Calculated properties

crystal  case  method  remark  result
S-covered Rh(100) at a coverage of 0.9 S atoms/nm², starting from the clean surface  lateral cell area of 1.15 nm²  r²SCAN+rVV10  from a provisional projection; its electronic state is in doubt  mean ICOHP for S-Rh pairs where the added S binds to 4 Rh -2.76 eV; ICOBI bond index of the S–Rh bonds, averaged over added S with Rh coordination number 4 0.44
a 4-layer stack of GaSe in AbbA CaaC BccB CbbC stacking  sites lettered from the bottom, anions in capitals  rev-vdW-DF2  not checked against measurements; sensitive to the choice of valence shells  vdW gap d$_{vdW}$ between layers 1 and 2 from the bottom (atomic plane to atomic plane) 3.212 Å; vdW gap d$_{vdW}$ between layers 2 and 3 from the bottom (atomic plane to atomic plane) 3.209 Å; vdW gap d$_{vdW}$ between layers 3 and 4 from the bottom (atomic plane to atomic plane) 3.261 Å